r²SCAN+SOC run on Ca2Ag6AlGa3 (P-6m2) finished: near-Fermi-level density of states (DOS, window half-width ≈ 0.4 eV) = 0.361 states/eV per atom
DFT (r2SCAN) run on ordered WSi₀.₇₅Ge₁.₂₅ (Imm2, No. 44), under 15 GPa pressure finished: near-Fermi-level density of states (DOS, window half-width ≈ 0.4 eV) = 0.147 states/eV per atom
AM05 run on Ta10ZrV (C2/m) finished: near-Fermi-level density of states (DOS, window half-width ≈ 0.4 eV) = 1.420 states/eV per atom
DFT-PBEsol run on NbW₂Mo₉ (Immm, No. 71), +1.5% equibiaxial strain in (010), other strain components zero finished: near-Fermi-level density of states (DOS, window half-width ≈ 0.4 eV) = 0.592 states/eV per atom, ΔE vs. the undeformed cell = 13.34 meV atom⁻¹, mean in-plane stress σ_∥ (positive = tensile) = 8.904 GPa
DFT-PBEsol run on HgCu (R-3m, No. 166) finished: near-Fermi-level density of states (DOS, window half-width ≈ 0.4 eV) = 0.258 states/eV per atom, frequency of the highest optical mode at Γ in the computed cell = 147.0 1/cm
PBEsol+SOC run on EuSn₂ (P-3m1, No. 164) finished: near-Fermi-level density of states (DOS, window half-width ≈ 0.4 eV) = 1.454 states/eV per atom, maximum atom-resolved spin moment = 6.561 μB, largest magnitude of the atomic orbital moment μ_L = 0.208 μB
AM05 run on Pd5PtCu2 (I4/mmm) finished: near-Fermi-level density of states (DOS, window half-width ≈ 0.4 eV) = 1.331 states/eV per atom
DFT-PBEsol run on La₃MnN (P4/mmm, No. 123) finished: near-Fermi-level density of states (DOS, window half-width ≈ 0.4 eV) = 1.071 states/eV per atom, near-E_F spin polarization = -22.43 %, frequency of the highest optical mode at Γ in the computed cell = 361.4 1/cm, maximum atom-resolved spin moment = 3.386 μB
DFT (LDA) run on ZrSn₃Te₈ (R-3m, No. 166) finished: near-Fermi-level density of states (DOS, window half-width ≈ 0.4 eV) = 0.649 states/eV per atom
vdW-DF3-opt1 run on Ge₃Sb₂SeTe₅ (R3m, No. 160) finished: near-Fermi-level density of states (DOS, window half-width ≈ 0.4 eV) = 0.308 states/eV per atom
hybrid DFT (HSE06) run on SrHg₂Al₂ (Fmmm, No. 69) finished: near-Fermi-level density of states (DOS, window half-width ≈ 0.4 eV) = 0.336 states/eV per atom, frequency of the highest optical mode at Γ in the computed cell = 233.3 1/cm
DFT (r2SCAN) run on Zr₃Cu₂AuGa₃Sn₃ (P-1, No. 2) finished: near-Fermi-level density of states (DOS, window half-width ≈ 0.4 eV) = 0.357 states/eV per atom, G_Hill = 47.42 GPa, polycrystalline Young's modulus (Hill) = 124.6 GPa, frequency of the highest optical mode at Γ in the computed cell = 233.2 1/cm, ΔE_mix vs. Pmmm ZrAuGaSn and Pmmm ZrCuGaSn = 5.417 meV atom⁻¹, Voigt-Reuss-Hill Poisson ratio ν_VRH = 0.314
vdW-DF-cx run on La4Au2Zn3Ag3 (Fmm2) finished: near-Fermi-level density of states (DOS, window half-width ≈ 0.4 eV) = 0.784 states/eV per atom
DFT (LDA) run on NbV₃Ni₈ (Immm, No. 71) finished: near-Fermi-level density of states (DOS, window half-width ≈ 0.4 eV) = 0.780 states/eV per atom
hybrid DFT (HSE06) run on ordered Si₂.₅Ge₀.₅P₄ (R-3m, No. 166) finished: near-Fermi-level density of states (DOS, window half-width ≈ 0.4 eV) = 0.257 states/eV per atom, G_Hill = 43.92 GPa, polycrystalline Young's modulus (Hill) = 116.6 GPa, frequency of the highest optical mode at Γ in the computed cell = 463.0 1/cm, ΔE_mix vs. Fd-3m Ge₃P₄ and Fd-3m Si₃P₄ = 18.18 meV atom⁻¹, Voigt-Reuss-Hill Poisson ratio ν_VRH = 0.327
DFT-PBEsol run on Fe2Ni (C2/m) finished: near-Fermi-level density of states (DOS, window half-width ≈ 0.4 eV) = 1.217 states/eV per atom, near-E_F spin polarization = -60.31 %, frequency of the highest optical mode at Γ in the computed cell = 295.0 1/cm, maximum atom-resolved spin moment = 2.613 μB
AM05 run on La₃LuLi₄O₄ (I4mm, No. 107) finished: near-Fermi-level density of states (DOS, window half-width ≈ 0.4 eV) = 0.515 states/eV per atom
hybrid DFT (HSE06) run on Zr₂ZnAl₃ (P6₃/mmc, No. 194) finished: near-Fermi-level density of states (DOS, window half-width ≈ 0.4 eV) = 0.402 states/eV per atom
DFT-PBEsol run on Ti₄Ru₄C₃N (I4mm, No. 107) finished: near-Fermi-level density of states (DOS, window half-width ≈ 0.4 eV) = 0.527 states/eV per atom, G_Hill = 171.1 GPa, polycrystalline Young's modulus (Hill) = 426.0 GPa, stiffness matrix element C11 = 573.7 GPa, stiffness matrix element C12 = 78.18 GPa, stiffness matrix element C13 = 171.2 GPa
DFT-PBEsol run on LaTi₂CoIr (Cmcm, No. 63) finished: near-Fermi-level density of states (DOS, window half-width ≈ 0.4 eV) = 0.872 states/eV per atom, G_Hill = 32.81 GPa, polycrystalline Young's modulus (Hill) = 90.88 GPa, frequency of the highest optical mode at Γ in the computed cell = 318.6 1/cm, ΔE_mix vs. I4/mmm LaTi₂Ir₂ and I4/mmm LaTi₂Co₂ = -9.878 meV atom⁻¹, Voigt-Reuss-Hill Poisson ratio ν_VRH = 0.385
r²SCAN+D3(BJ) run on HfRe₃S₆Te₂ (P3m1, No. 156) finished: near-Fermi-level density of states (DOS, window half-width ≈ 0.4 eV) = 0.670 states/eV per atom
r²SCAN+D3(BJ) run on SrMg₃Ga (Cmcm, No. 63) finished: near-Fermi-level density of states (DOS, window half-width ≈ 0.4 eV) = 0.523 states/eV per atom
r²SCAN+D3(BJ) run on TaWS₄ (P1, No. 1) finished: near-Fermi-level density of states (DOS, window half-width ≈ 0.4 eV) = 0.398 states/eV per atom
mBEEF run on Hf₂SbAsBi₂ (P4mm, No. 99) (remark: doubtful) finished: near-Fermi-level density of states (DOS, window half-width ≈ 0.4 eV) = 0.258 states/eV per atom